ordered InSe0.5S0.5, sheet / DFT-r2SCAN / directionally averaged hole effective mass (harmonic mean): 4.472 m₀
ScZnInO4 [R3m], +0.5% (0001) biaxial strain / PET-OMat-S (machine-learned potential) / average volume per atom: 13.2 Å3/atom
Al3As2Sb [P3m1], on the lattice of Ga3As2Sb / DFT-PBE (remark: without LO-TO splitting) / maximum zone-center phonon frequency (no LO-TO splitting): 356 cm⁻¹
Ca3NAs [Pm-3m] / DFT (LDA) / CBM effective mass: 0.22 m₀
Li2GeMoO6 [R-3] / DFT (LDA) (remark: doubtful) / CBM effective mass: 1.50 m₀
ordered K0.5Na0.5Cl [P-3m1], +0.75% (0001) biaxial strain / TASK / theoretical min. direct gap: 8.527 eV
CuSb2GaTe5 [P3m1] / PBE+D3(BJ) / theoretical bandgap: 0.00 eV
grattarolaite (Fe3PO7), +1.2% (0001) biaxial strain / mBJ (remark: not the ground state) / net magnetic moment μ: 1.36 μB/atom
ordered AlP0.25As0.25Sb0.5 [R3m] / DFT-r2SCAN / theoretical min. direct gap: 0.922 eV
orthorhombic perovskite CaTiO3, uniaxial [001] strain of +1% / DFT-PBE / theoretical min. direct gap: 2.421 eV; vs experiment: unstrained CaTiO3 (orthorhombic perovskite, Pnma): smallest direct gap 3.5 eV (Gamma-Gamma, approximate)
Co4B3 [C2/c] / PET-OMat-S (machine-learned potential) / lowest zone-center optical phonon frequency (negative if imaginary): 111.0 cm⁻¹
Ca4ZnO5 [I4/mmm] / DFT-PBE (remark: without LO-TO splitting) / maximum zone-center phonon frequency (no LO-TO splitting): 599 cm⁻¹